First-principles data

Ga2SeTe2 [Imm2] (+1.5% uniaxial strain along [100]) was studied in r2SCAN (remark: doubtful), where its hole mass (harmonic mean over directions) equals 0.423 m_e.

monoclinic ordered CrAl0.5In0.5Se3 [Cm, no. 8] (ferromagnetic order) was studied in HSE06, where its computed band gap equals 0.99 eV.

Within PET-OMAD-S (machine-learned potential), Pb4SSe2Te [F222] (-1.5% biaxial strain in the (110) plane) is found to have a volume of 28.7 Å³ per atom.

Within r2SCAN, monoclinic Ag2CdSiSe2Te2 [Pc, no. 7] is found to have a volume of 28.5 Å³ per atom.

GeBi2S2Te2 [Imm2] was studied in r2SCAN, where its density equals 6.289 g/cm³, its mean distance to the nearest neighbour equals 2.651 Å, its lattice constant a equals 5.729 Å, its lattice constant b equals 6.159 Å, its lattice constant c equals 12.12 Å and its mean distance from the Bi site to its 6 nearest neighbours equals 3.020 Å.

Lu3RuGa2Zn3 [P-62m] was studied in SOGGA, where its formation energy equals -0.41 eV per atom.

triclinic AuInBrI3 [P1, no. 1] (fixed AuGaBrI3 cell) was studied in LDA, where its computed smallest direct gap equals 1.326 eV.

Within PET-OMAD-S (machine-learned potential), triclinic Sc4AsTeSe3 [P1, no. 1] (P1-type ordering) is found to have a transverse speed of sound in a polycrystal of 2.824 km/s and an elastic Debye temperature of 329.1 K.

orthorhombic LiMgLa2Ru2Si4 [C222, no. 21] was studied in HSEsol, where its density of states within about 0.2 eV of the Fermi level equals 0.537 states/eV per atom.

Within PBEsol, tetragonal DyCuNiGe2 [I-4m2, no. 119] is found to have a reflectance at 589 nm of 44.26 %, a refractive index at 589 nm of 2.594, an extinction coefficient at 589 nm of 2.387, a refractive index at 193 nm of 1.646 and an extinction coefficient at 193 nm of 2.316.

Within r2SCAN, VW4Ge3 [I4/mcm] (-0.75% biaxial strain in the (001) plane) is found to have an energy relative to the unstrained cell of 2.684 meV/atom and a mean in-plane stress, positive in tension of -3.804 GPa.

tetragonal Ti2FeIr2PdTl2 [P-4m2, no. 115] (fixed Ti2FeIr2PdAl2 cell) was studied in PBEsol, where its elastic constant C44 equals 141.6 GPa and its largest spin moment on one atom equals 0.844 μB.